First-principles data

With rVV10, we obtain for a two-dimensional crystal of MoWS$_3$Se (space group C2/m, no. 12) (1L nanosheet) a calculated minimum direct band gap of 1.554 eV.